{"formula": "O vacancy with added S near the amorphous SiO2/amorphous InGaZnO4 interface", "case": "3.3 Å deep in a-InGaZnO4, measured from interface 1", "xc": "TASK", "remark": "one site in one model; a metastable level in HSE06; the passivant doesn't stay bonded at the defect; includes a wider rearrangement of the stack; an unsure charge correction; the same calculation in HSE06 missed its lab check", "(+5/+4) charge transition level above the VBM of amorphous InGaZnO4 [eV]": 1.11}